First-principles data

Q: What does transition-state theory on r2SCAN+rVV10 give for the reaction AlMe3 → AlMe2* + Me* (AlMe3 = trimethylaluminium) at a full inhibitor layer of acetic acid (bound by AcOH → C2H3O2* + ½ H2; 7.6 per nm²), less one molecule per cell, on clean Ru(0001) surface (lateral cell area 1.57 nm², under 10 Pa of gas) (remark: not checked against measurements; from a constrained structure, not a true saddle; the product can fall back, so it assumes a further step that takes 1 s; the top may be a constrained point on the way into the layer; with estimated vibrations)?
A: The log10 of the site-normalized net reaction rate in s⁻¹ at 150 °C, with competing channels neglected is 4.4, the log10 of the site-normalized net reaction rate in s⁻¹ at 250 °C, with competing channels neglected is 2.1 and the log10 of the site-normalized net reaction rate in s⁻¹ at 350 °C, with competing channels neglected is -0.5.

Task: estimate the transition-state theory on HSE06-D3(BJ)//r2SCAN+rVV10 result for the reaction O-[C4H12NSi]* + HfCp2Me2 → O-Hf(C5H5)2Me* + [C4H12NSi]Me (HfCp2Me2 = bis(cyclopentadienyl)dimethylhafnium) at a full inhibitor layer of bis(dimethylamino)dimethylsilane (bound by SiMe2(NMe2)2 + H* → SiC4H12N* + C2H7N; 1.7 per nm²), less one molecule per cell, on amorphous HfO2 with 6.7×10¹⁴ OH/cm² (lateral cell area 1.19 nm², under 10 Pa of gas) (remark: not checked against measurements; an unconfirmed saddle; one patch of a glass that a learned potential made; other bonds change too; with estimated vibrations).
Answer: log10 of the surface reaction rate constant relative to the adsorbed state, k in s⁻¹, T = 250 °C -17.6